Simulation summary

We ran r2SCAN on a neutral copper vacancy (V_Cu) in tetragonal Al2 Cu1 Nb1 in P4/mmm (32-atom host supercell, chemical potentials taken from the elemental phases) and found that its E_form is 1.75 eV.